Formula  Case  Method  Remark  Result
fluorinated monoclinic HfO2(-111), with 18.3 F per nm²  surface F atom (bonded to Hf, and to Al of the adsorbate; 0.1 Å above the adsorbate-free surface's top heavy atom; one of 2 alike) beside reacted AlHMe2 (split into CH3Al (on F) and CH4 (with no bond to the surface)), coverage 0.76 per nm²  PBEsol ΔSCF on r2SCAN+rVV10 geometries  its lab check passed, but had no case like this; the surface is metastable, as it has a lower form; other products may be lower  F 1s BE (vs. E_vac of the adsorbate-free surface, one-point calibration to experiment) 693.67 eV
clean hexagonal La2O3(0001)  F atom (bonded to 3 La of the surface; F-surface La 2.38 to 2.55 Å) of reacted NF3 (split into NO (with O from the slab, on La and O) and 3 × F (on La)), coverage 0.83 × 10¹⁴ cm⁻²  HSE06 ΔSCF on r2SCAN+rVV10 geometries  its lab check passed, but had no case like this; other products may be lower; a little less sure, as it converged slowly  F 1s BE (vs. E_vac of the adsorbate-free surface, one-point calibration to experiment) 689.12 eV
clean (10-10) surface of AlN  F atom (bonded to 2 Al of the surface) of reacted F2 (split into 2 × F (on Al)), coverage 1.08 × 10¹⁴ cm⁻²  r2SCAN ΔSCF on r2SCAN+rVV10 geometries  its lab check passed, but had no case like this; other products may be lower  F 1s BE (vs. E_vac of the adsorbate-free surface, one-point calibration to experiment) 691.71 eV
CH3/Si(111) (1 ML, atop)  F atom (bonded to Si of the surface) of reacted XeF2 (split into Xe (with no bond to the surface), CH3F (with CH3 from the slab, with no bond to the surface) and F (on Si)), coverage 0.87 × 10¹⁴ cm⁻²  HSE06 ΔSCF on r2SCAN+rVV10 geometries  its lab check passed, but had no case like this; other products may be lower  F 1s BE (vs. E_vac of the adsorbate-free surface, one-point calibration to experiment) 689.39 eV
clean (010) face of orthorhombic NiSi (Pnma, shortest axis b)  F atom (bonded to Si of the surface; one of 2 alike) of reacted SF4 (split into F2S (on Ni) and 2 × F (on Si)), coverage 0.89 × 10¹⁴ cm⁻²  PBEsol ΔSCF on r2SCAN+rVV10 geometries  its lab check passed, but had no case like this; the thin slab distorts; the surface is metastable, as it has a lower form; other products may be lower  BE(F 1s) relative to the Fermi edge with single-line experimental calibration 685.02 eV
bare (0001) face of beta-Si3N4  F atom (in F2S; bonded to S; F-S 1.57 Å) of reacted SF6 (split into F2S (on N) and 4 × F (on Si)), coverage 0.67 × 10¹⁴ cm⁻²  PBEsol ΔSCF on r2SCAN+rVV10 geometries  its lab check passed, but had no case like this; the surface is metastable, as it has a lower form; other products may be lower  F 1s BE (vs. E_vac of the adsorbate-free surface, one-point calibration to experiment) 692.80 eV
clean W(110)  F atom (bonded to 3 W of the surface; one of 2 alike) of reacted SF4 (split into S (on W) and 4 × F (on W)), coverage 0.88 × 10¹⁴ cm⁻²  PBEsol ΔSCF on r2SCAN+rVV10 geometries  its lab check passed, but had no case like this; other products may be lower  BE(F 1s) relative to the Fermi edge with single-line experimental calibration 685.01 eV
amorphous InGaZnO4 with 6.9 OH per nm²  F atom (in F4Mo; bonded to Mo; accepting an H bond from O; one of 2 alike) of the adsorbed product of the step O-H* + O-MoF5* → (O)2MoF4* + HF (earlier: MoF6 binds at O-H and loses F as HF), coverage 0.86 per nm²  PBEsol ΔSCF on r2SCAN+rVV10 geometries  its lab check passed, but had no case like this; one small patch, and a learned potential made the glass; the surface is metastable, as it has a lower form; the product may have lower forms; less sure, as electrons probably drifted into a level that the hole pulls down  F 1s BE (vs. E_vac of the adsorbate-free surface, one-point calibration to experiment) 689.25 eV
amorphous SiO2 on amorphous InGaZnO4 (model 2)  added F atom (bonded to 1 Si at 1.57 Å; 2.8 Å into the amorphous SiO2 from the interface) at an O vacancy with added 2 F (charge 0; 5.3 Å into the amorphous SiO2 from the interface) in a stack  PBEsol ΔSCF on HSE06 geometries  atoms' shifts narrowly missed their lab check; one small model of the interface  F 1s core-electron binding energy (CEBE) relative to Ev of amorphous InGaZnO4, after one-point calibration to experiment 684.91 eV
bare Pt(111)  F atom (in F5Mo; bonded to Mo; one of 5 alike) of the adsorbed product of the step MoF6 → MoF5* + F*, coverage 0.94 per nm²  r2SCAN ΔSCF on r2SCAN+rVV10 geometries  its lab check passed, but had no case like this; the program warned about the relaxation's electronic state; the product may have lower forms; a charge-transfer final state, so the main line may lie higher  BE(F 1s) relative to the Fermi edge with single-line experimental calibration 683.20 eV
Al2O3 on arsenic-terminated (001) In0.5Ga0.5As  added F atom (bonded to 2 Al at 1.80 to 1.88 Å with an angle of 135°; 0.9 Å into the amorphous Al2O3 from the interface) at an O vacancy with added F (charge +1; 0.9 Å into the amorphous Al2O3 from the interface) in a stack  HSE06 ΔSCF  atoms' shifts narrowly missed their lab check; one small model of the interface; the alloy is an ordered stand-in  F 1s BE referenced to the In0.5Ga0.5As VBM (calibrated to a single experimental peak) 687.99 eV
clean α-Al2O3(0001) slab  F atom (bonded to S, and to Al of the surface) of intact adsorbed SF4, coverage 0.73 × 10¹⁴ cm⁻²  r2SCAN ΔSCF on r2SCAN+rVV10 geometries  its lab check passed, but had no case like this; partly dissociated, with a bond stretched by over 18%; at best metastable, as a reacted form is lower; less sure, as electrons probably drifted into a level that the hole pulls down  F 1s BE (vs. E_vac of the adsorbate-free surface, one-point calibration to experiment) 692.73 eV